First-principles data

Crystal, Symmetry, System, Method, ΔEf [eV per atom], expt.
monoclinic Rb2Mg2S3, C2/m, -, r2SCAN meta-GGA, -1.55, -
CdGaSbS, R3m, -, HSE06+D3, -0.45, -
monoclinic Ho2C2Se, C2/c, -, r2SCAN meta-GGA, -1.12, -
CuV2O6, P-1, -, r2SCANh, -2.15, -
tetragonal Y3Ge2, P4/mbm, -, r2SCAN meta-GGA, -0.89, -
orthorhombic ScCu5Ga7, Imm2, -, r2SCAN meta-GGA, -0.23, -
orthorhombic Ba3SiS5, Pnma, -, r2SCAN+rVV10, -2.05, -
orthorhombic CuMnHfS4, Imma, -, r2SCAN meta-GGA, -1.18, -
CaAg3In2, P6/mmm, -, r2SCAN meta-GGA, -0.23, -
orthorhombic Pd2As, Cmc21, -, r2SCAN meta-GGA, -0.37, -
Ta2GaB, P63/mmc, -, r2SCAN meta-GGA, -0.55, -
rhombohedral Sc8C3N, R-3m, -, r2SCAN meta-GGA, -0.80, -
Ca8P5Se, I-4, -, r2SCAN+rVV10, -1.46, -
trigonal Sc4Hf12H, P3m1, no spin, r2SCAN meta-GGA, -0.04, -
YInSe3, Cmc21, -, rev-vdW-DF2, -1.19, -
monoclinic Pb3Te4, C2/m, no spin, r2SCAN+rVV10, -0.34, -
layered LiMoO2, R-3m, -, r2SCAN+rVV10, -2.05, -
tetragonal Mg2SnGeP4, I-4, -, r2SCAN meta-GGA, -0.40, -
spinel cobalt orthosilicate, -, -, r2SCAN meta-GGA, -1.90, Co2SiO4 (Pnma): formation enthalpy = -1399 kJ/mol (298 K)
tetragonal HfMoN, P4/nmm, -, r2SCAN meta-GGA, -1.30, -
tetragonal tungsten trioxide (WO3), P4/nmm, -, r2SCAN+U+rVV10, -2.18, "WO3 (monoclinic, P21/c): formation enthalpy = -842.7 kJ/mol (298 K)"
rhombohedral Mg6Al7, R-3m, -, r2SCAN meta-GGA, -0.01, -
Mg9Hg7O16, C2/m, no spin, B3LYP, -1.70, -
Sr3SbBO3, P63/mmc, -, r2SCANh, -2.61, -